{"formula": "ordered Hf0.25Zr0.75PdCuIn", "sg": "P-43m", "xc": "PET-MAD-S 1.6 (machine-learned potential)", "shear modulus (Hill average) [GPa]": 48.74, "Young's modulus (Hill average) [GPa]": 129.9, "highest zone-centre vibration of the computed cell [cm⁻¹]": 202.2, "energy of mixing from ZrPdCuIn and HfPdCuIn in the F-43m structure [meV/atom]": -1.049, "Poisson's ratio (Hill average)": 0.332, "longitudinal speed of sound in a polycrystal [km/s]": 4.472}
{"formula": "Hf4TaMo3Ge4", "sg": "Pm", "xc": "MACE-MPA-0 (machine-learned potential)", "shear modulus (Hill average) [GPa]": 91.51, "Young's modulus (Hill average) [GPa]": 235.8, "highest zone-centre vibration of the computed cell [cm⁻¹]": 262.0, "energy of mixing from HfMoGe and HfTaGe in the Pnma structure [meV/atom]": -3.632, "Poisson's ratio (Hill average)": 0.288, "longitudinal speed of sound in a polycrystal [km/s]": 5.114}
{"formula": "ordered Mg0.5Cd0.25Hg0.25Te", "sg": "I-4", "xc": "r2SCAN", "shear modulus (Hill average) [GPa]": 13.72, "Young's modulus (Hill average) [GPa]": 36.84, "elastic constant C11 [GPa]": 49.59, "elastic constant C12 [GPa]": 33.33, "elastic constant C13 [GPa]": 33.50, "elastic constant C33 [GPa]": 50.52}
{"formula": "Al4RhIr2Ti", "sg": "R-3m", "xc": "PET-OMat-S (machine-learned potential)", "remark": "not the ground state", "shear modulus (Hill average) [GPa]": 59.25, "Young's modulus (Hill average) [GPa]": 159.6, "elastic constant C11 [GPa]": 281.4, "elastic constant C12 [GPa]": 140.1, "elastic constant C13 [GPa]": 108.2, "elastic constant C33 [GPa]": 284.2}
{"formula": "ScCo2Zn", "sg": "Cmcm", "xc": "MACE-MPA-0 (machine-learned potential)", "shear modulus (Hill average) [GPa]": 43.22, "Young's modulus (Hill average) [GPa]": 116.4, "Poisson's ratio (Hill average)": 0.347, "longitudinal speed of sound in a polycrystal [km/s]": 5.124, "transverse speed of sound in a polycrystal [km/s]": 2.482, "elastic Debye temperature [K]": 348.7}
{"formula": "Ca4H6BrCl", "sg": "C2/m", "xc": "PET-OMat-S (machine-learned potential)", "shear modulus (Hill average) [GPa]": 25.53, "Young's modulus (Hill average) [GPa]": 64.05, "highest zone-centre vibration of the computed cell [cm⁻¹]": 1117, "energy of mixing from Ca2H3Br and Ca2H3Cl in the P-3m1 structure [meV/atom]": 2.615, "Poisson's ratio (Hill average)": 0.254, "longitudinal speed of sound in a polycrystal [km/s]": 5.419}
{"formula": "ordered Cu2HgSn0.5Ge0.5S4", "sg": "Amm2", "xc": "PET-OMat-S (machine-learned potential)", "shear modulus (Hill average) [GPa]": 23.89, "Young's modulus (Hill average) [GPa]": 63.72, "highest zone-centre vibration of the computed cell [cm⁻¹]": 344.2, "energy of mixing from Cu2HgSnS4 and Cu2HgGeS4 in the I-42m structure [meV/atom]": 4.232, "Poisson's ratio (Hill average)": 0.334, "longitudinal speed of sound in a polycrystal [km/s]": 4.203}
{"formula": "Pb2Na3Cl8", "sg": "P-1", "xc": "PET-MAD-S 1.6 (machine-learned potential)", "shear modulus (Hill average) [GPa]": 7.31, "Young's modulus (Hill average) [GPa]": 18.03, "highest zone-centre vibration of the computed cell [cm⁻¹]": 214.5, "Poisson's ratio (Hill average)": 0.232, "longitudinal speed of sound in a polycrystal [km/s]": 2.484, "transverse speed of sound in a polycrystal [km/s]": 1.467}